First-principles data

Q: What does PBEsol + Kubo-Greenwood give for randomly placed W atoms on Ir sites in Ir in Fm-3m (5.8 per 100 lattice sites, atoms at rest, averaged over directions) (remark: spin-orbit coupling, which is left out, would probably raise it)?
A: The residual (zero-temperature) resistivity is 12.3 uOhm cm and the residual resistivity per unit defect concentration is 2.1 μΩ cm per % of sites.

Q: What does LDA + Kubo-Greenwood on PBEsol geometries give for randomly placed As atoms on Mo sites in Mo in Im-3m (3.0 per 100 lattice sites, atoms at rest, averaged over directions)?
A: The residual (zero-temperature) resistivity is 23.3 uOhm cm and the residual resistivity per unit defect concentration is 7.8 μΩ cm per % of sites.

Q: What does PBEsol + Kubo-Greenwood give for structurally amorphous Ti72C18N10 (melt-quenched, atoms at rest) (remark: the same calculation in r2SCAN missed its lab check on glasses; a learned potential made the glass)?
A: The residual electrical resistivity ρ_res is 194 uOhm cm.

Q: What does PBEsol + Kubo-Greenwood give for randomly placed Cl atoms on Ni sites in NiAl in Pm-3m (6.1 per 100 lattice sites, or 12% of the Ni sites, atoms at rest, averaged over directions) (remark: many defects may have changed form on relaxing)?
A: The residual (zero-temperature) resistivity is 96.0 uOhm cm and the residual resistivity per unit defect concentration is 16 μΩ cm per % of sites.

Q: What does PBEsol + Kubo-Greenwood give for antisite disorder in Ni3Al in Pm-3m (long-range order parameter 0.90, where 1 is ordered and 0 random, begun with parallel moments, atoms at rest, averaged over directions, two spin channels in parallel) (remark: not checked against measurements; spin mixing could raise it; spin-orbit coupling, which is left out, would probably raise it; functionals differ widely on it; any ferromagnetism of this host is weak, and may not be real)?
A: The residual (zero-temperature) resistivity is 49.3 uOhm cm.

Q: What does LDA + Kubo-Greenwood on PBEsol geometries give for amorphous Ni36Al54C10 (melt-quenched, atoms at rest) (remark: the same calculation in r2SCAN missed its lab check on glasses; some light atoms bonded to each other; not fully relaxed; a learned potential made the glass)?
A: The residual electrical resistivity ρ_res is 145 uOhm cm.

Q: What does r²SCAN + Kubo-Greenwood on PBEsol geometries give for structurally amorphous Ru50Ta50 (melt-quenched, atoms at rest) (remark: this method missed its lab check on glasses; a learned potential made the glass)?
A: The residual electrical resistivity ρ_res is 151 uOhm cm.

Task: estimate the LDA + Kubo-Greenwood on PBEsol geometries result for structurally amorphous Ni36Al24C40 (melt-quenched, atoms at rest) (remark: the same calculation in r2SCAN missed its lab check on glasses; some light atoms bonded to each other; not fully relaxed; a learned potential made the glass).
Answer: residual electrical resistivity ρ_res 281 uOhm cm

Q: What does LDA + Kubo-Greenwood on PBEsol geometries give for amorphous Ni30Al45C25 (melt-quenched, atoms at rest) (remark: the same calculation in r2SCAN missed its lab check on glasses; some light atoms bonded to each other; not fully relaxed; a learned potential made the glass)?
A: The residual electrical resistivity ρ_res is 235 uOhm cm.

Task: estimate the LDA + Kubo-Greenwood on PBEsol geometries result for randomly placed I atoms on Al sites in Al in Fm-3m (5.8 per 100 lattice sites, atoms at rest, averaged over directions) (remark: the lattice partly rebuilt itself on relaxing; a cell changed shape, which a film might not allow).
Answer: residual (zero-temperature) resistivity 27.4 uOhm cm and residual resistivity per unit defect concentration 4.7 μΩ cm per % of sites

Task: estimate the r²SCAN + Kubo-Greenwood on PBEsol geometries result for randomly placed Al atoms on Si sites in NiSi in Pnma (12.0 per 100 lattice sites, or 24% of the Si sites, atoms at rest, averaged over directions) (remark: over 15% unsure, as the sampled cells differ; the extrapolation to zero broadening is over 20% unsure; a cell changed shape, which a film might not allow).
Answer: residual (zero-temperature) resistivity 21.5 uOhm cm and residual resistivity per unit defect concentration 1.8 μΩ cm per % of sites

Q: What does PBEsol + Kubo-Greenwood give for randomly placed W atoms on Al sites in Al3Sc in Pm-3m (5.8 per 100 lattice sites, or 8% of the Al sites, atoms at rest, averaged over directions)?
A: The residual (zero-temperature) resistivity is 124 uOhm cm and the residual resistivity per unit defect concentration is 21 μΩ cm per % of sites.

Task: estimate the LDA + Kubo-Greenwood on PBEsol geometries result for randomly placed Ga atoms on Rh sites in Rh in Fm-3m (2.9 per 100 lattice sites, atoms at rest, averaged over directions).
Answer: residual (zero-temperature) resistivity 9.7 uOhm cm and residual resistivity per unit defect concentration 3.4 μΩ cm per % of sites

Task: estimate the LDA + Kubo-Greenwood on PBEsol geometries result for randomly placed Ni atoms on Co sites in CoSi2 in Fm-3m (5.8 per 100 lattice sites, or 17% of the Co sites, atoms at rest, averaged over directions) (remark: the extrapolation to zero broadening is over 20% unsure).
Answer: residual (zero-temperature) resistivity 3.5 uOhm cm and residual resistivity per unit defect concentration 0.60 μΩ cm per % of sites

Task: estimate the r²SCAN + Kubo-Greenwood on PBEsol geometries result for structurally amorphous Co65Ta35 (melt-quenched, begun with parallel moments, atoms at rest, two spin channels in parallel) (remark: the same calculation in PBEsol missed its lab check on glasses; spin mixing could raise it; from only two cells; some moments ended antiparallel, which may not be the lowest order; this functional tends to overestimate metals' moments; a learned potential made the glass).
Answer: residual electrical resistivity ρ_res 171 uOhm cm

Q: What does PBEsol + Kubo-Greenwood give for antisite disorder in CoAl in Pm-3m (long-range order parameter 0.51, where 1 is ordered and 0 random, begun with parallel moments, atoms at rest, averaged over directions, two spin channels in parallel) (remark: not checked against measurements; spin mixing could raise it; functionals differ widely on it; a cell changed shape, which a film might not allow)?
A: The residual (zero-temperature) resistivity is 145 uOhm cm.

Task: estimate the r²SCAN + Kubo-Greenwood on PBEsol geometries result for randomly placed F atoms on N sites in ZrN in Fm-3m (2.9 per 100 lattice sites, or 6% of the N sites, atoms at rest, averaged over directions).
Answer: residual (zero-temperature) resistivity 25.0 uOhm cm and residual resistivity per unit defect concentration 8.7 μΩ cm per % of sites

Task: estimate the r²SCAN + Kubo-Greenwood on PBEsol geometries result for randomly placed Ar atoms on Ru sites in Ru in P63/mmc (3.1 per 100 lattice sites, atoms at rest, averaged over directions).
Answer: residual (zero-temperature) resistivity 32.7 uOhm cm and residual resistivity per unit defect concentration 10 μΩ cm per % of sites

Task: estimate the LDA + Kubo-Greenwood on PBEsol geometries result for randomly placed Ru atoms on Al sites in RuAl in Pm-3m (2.8 per 100 lattice sites, or 6% of the Al sites, begun with parallel moments, atoms at rest, averaged over directions, two spin channels in parallel) (remark: spin mixing could raise it).
Answer: residual (zero-temperature) resistivity 21.2 uOhm cm and residual resistivity per unit defect concentration 7.5 μΩ cm per % of sites

Q: What does r²SCAN + Kubo-Greenwood on PBEsol geometries give for amorphous Ni3Si (melt-quenched, begun with parallel moments, atoms at rest, two spin channels in parallel) (remark: the same calculation in PBEsol missed its lab check on glasses; spin mixing could raise it; one sample is partly crystalline; this functional tends to overestimate metals' moments; a learned potential made the glass)?
A: The residual electrical resistivity ρ_res is 92.7 uOhm cm.

Q: What does r²SCAN + Kubo-Greenwood on PBEsol geometries give for randomly placed interstitial O atoms in CoSi in P213 (12.0 per 100 lattice sites, begun with parallel moments, atoms at rest, averaged over directions, two spin channels in parallel) (remark: not checked against measurements; spin mixing could raise it; unreliable and perhaps mostly an artifact, as the method gives even the perfect crystal a sizable resistivity; the host has few or slow carriers, so it may be off severalfold; functionals differ widely on it; some moments ended antiparallel, which may not be the lowest order; a cell changed shape, which a film might not allow; not fully relaxed; this functional tends to overestimate metals' moments)?
A: The residual (zero-temperature) resistivity is 522 uOhm cm and the residual resistivity per unit defect concentration is 44 μΩ cm per % of sites.

Q: What does r²SCAN + Kubo-Greenwood on PBEsol geometries give for randomly placed interstitial O atoms in Mo3Al in Pm-3n (3.1 per 100 lattice sites, atoms at rest, averaged over directions) (remark: not checked against measurements)?
A: The residual (zero-temperature) resistivity is 66.9 uOhm cm and the residual resistivity per unit defect concentration is 21 μΩ cm per % of sites.

Task: estimate the r²SCAN + Kubo-Greenwood on PBEsol geometries result for structurally amorphous Ru48Si12N40 (melt-quenched, atoms at rest) (remark: this method missed its lab check on glasses; some light atoms bonded to each other; quenched so fast that a real film may be bonded otherwise; not fully relaxed; a learned potential made the glass).
Answer: residual electrical resistivity ρ_res 257 uOhm cm

Task: estimate the r²SCAN + Kubo-Greenwood on PBEsol geometries result for randomly placed Mg atoms on Al sites in CuAl2 in I4/mcm (6.2 per 100 lattice sites, or 9% of the Al sites, atoms at rest, averaged over directions).
Answer: residual (zero-temperature) resistivity 12.4 uOhm cm and residual resistivity per unit defect concentration 2.0 μΩ cm per % of sites

Task: estimate the PBEsol + Kubo-Greenwood result for randomly placed Cl atoms on Cu sites in CuAl in C2/m (6.0 per 100 lattice sites, or 12% of the Cu sites, atoms at rest, averaged over directions) (remark: the lattice partly rebuilt itself on relaxing).
Answer: residual (zero-temperature) resistivity 98.7 uOhm cm and residual resistivity per unit defect concentration 16 μΩ cm per % of sites

Q: What does PBEsol + Kubo-Greenwood give for amorphous Ni48Al12C40 (melt-quenched, atoms at rest) (remark: the same calculation in r2SCAN missed its lab check on glasses; some light atoms bonded to each other; not fully relaxed; a learned potential made the glass)?
A: The residual electrical resistivity ρ_res is 230 uOhm cm.